Q: What does r2SCAN+rVV10 give for C10H16N2O8 (P-1)?
A: The mean electron mass is 4.70 m_e.

Task: estimate the r2SCAN meta-GGA result for F5GeLi (#15).
Answer: mean electron mass 0.84 m_e

Task: estimate the r2SCAN meta-GGA result for CuFNb2O6Sr (#119).
Answer: mean electron mass 0.58 m_e

Q: What does r2SCAN+U give for Fe3NaO5 (#58)?
A: The mean electron mass is 3.60 m_e.